According to PET-OMat-S (machine-learned potential), ZnCu2Cl4 in I-42m, #121 has a bulk modulus B of 22 GPa.

At the DFT-PBEsol level, Zn3AgMg2 in R-3m, #166 shows a bulk modulus B of 81 GPa.

At the DFT (r2SCAN) level, Ag2CuRu in P4mm shows a bulk modulus B of 153 GPa.

At the DFT-PBEsol level, AuCs2Sb in Cmcm, #63 shows a bulk modulus B of 14 GPa.

According to DFT-PBEsol, WTa7 in Cmmm, #65 has a bulk modulus B of 219 GPa.

At the hybrid DFT (HSE06) level, ZnPdSr in P-6m2, #187 shows a bulk modulus B of 48 GPa.

According to DFT-PBEsol, Tl2GeCl5Br in I4mm, #107 has a bulk modulus B of 18 GPa.

At the DFT-PBEsol level, AuAgRh4La4 in C2/m, #12 shows a bulk modulus B of 80 GPa.

According to DFT-PBEsol, GaLa3Mg2 in Cmmm, #65 has a bulk modulus B of 41 GPa.

At the rVV10 level, MoZrS4 in R3m, #160 shows a bulk modulus B of 50 GPa.

According to DFT-PBEsol, CuRuNb2 in P4/mmm, #123 has a bulk modulus B of 218 GPa.

According to DFT-PBEsol, YZnIn5 in P4/mmm has a bulk modulus B of 57 GPa.

According to HISS, Cs3K3TeS2Se3 in R3 has a bulk modulus B of 15 GPa.

According to DFT-PBEsol, AlB2P2Sb in P3m1, #156 has a bulk modulus B of 107 GPa.

At the DFT (r2SCAN) level, ordered HgS0.25Se0.5Te0.25 in Cmmm, #65 shows a bulk modulus B of 65 GPa.

At the DFT (r2SCAN) level, PtIrScMg in F-43m, #216 shows a bulk modulus B of 157 GPa.

At the DFT-PBEsol level, Ir4SbAs3Se4 in R3 shows a bulk modulus B of 166 GPa.

At the PET-OMAD-S (machine-learned potential) level, ordered Rb0.5K1.5O in P-4m2, #115 shows a bulk modulus B of 31 GPa.

According to SevenNet-0 (machine-learned potential), La3Cs3S3Te2Se in Cm, #8 has a bulk modulus B of 24 GPa.

At the DFT-PBEsol level, NiRu2Hf3 in P4/mmm, #123 shows a bulk modulus B of 193 GPa.

According to DFT-PBEsol, Rh2Ni in I4/mmm, #139 has a bulk modulus B of 272 GPa.

According to MACE-MPA-0+D3(BJ) (machine-learned potential), perovskite YGaO3 in Pnma has a bulk modulus B of 188 GPa.

At the PET-OMAD-S (machine-learned potential) level, ordered Si1.5Ge1.5N4 in Cc, #9 shows a bulk modulus B of 194 GPa.

According to PET-MAD-S 1.6 (machine-learned potential), RhLaAsF in P4/nmm, #129 has a bulk modulus B of 101 GPa.

According to PET-OMAD-S (machine-learned potential), Sc3AlAsS3 in Immm has a bulk modulus B of 86 GPa.

At the DFT (r2SCAN) level, HfO2 in P42/nmc, #137 (pressurized to 2.5 GPa) shows a bulk modulus B of 218 GPa. Measurements on HfO2 (PbCl2 type, Pnma) at ambient pressure find a bulk modulus of 340 GPa.

According to DFT-PBEsol, ZnPtAuSc in F-43m, #216 has a bulk modulus B of 146 GPa.

According to DFT-PBEsol, HgPdTl2Cl6 in C2/m, #12 has a bulk modulus B of 14 GPa.

At the MACE-MPA-0 (machine-learned potential) level, RuCs2BrCl5 in I4mm, #107 shows a bulk modulus B of 8 GPa.

According to DFT-PBEsol, Zr2TaVN4 in P3m1 has a bulk modulus B of 294 GPa.

At the WC level, RuHfTe in F-43m, #216 shows a bulk modulus B of 152 GPa.

At the DFT-PBEsol level, Ir4Mg3In5 in P-43m shows a bulk modulus B of 105 GPa.